First-principles data

When La2AuAg3 (Pmm2, orthorhombic) (at 1 GPa) is calculated with r2SCAN meta-GGA, the longest La–neighbour distance in the first coordination sphere is 3.666 angstrom and the relative change in volume ΔV/V0 is -1.665 %.
When La4Cu3Ge (Pmm2, orthorhombic) (+2.4% biaxial strain in the (001) plane) is calculated with DFT (PBEsol), the longest La–neighbour distance in the first coordination sphere is 3.197 angstrom and the (001) out-of-plane strain is -3.942 %.
We ran r2SCAN meta-GGA on CaLaPdZn2 (Imm2) (+2.4% biaxial strain in the (100) plane) and found that its longest La–neighbour distance in the first coordination sphere is 3.887 angstrom and its (100) out-of-plane strain is -1.740 %.
When LaTaO4 (Cmc21) (-3% biaxial strain in the (100) plane) is calculated with HSE06 hybrid DFT, the longest La–neighbour distance in the first coordination sphere is 2.853 angstrom and the (100) out-of-plane strain is 1.514 %.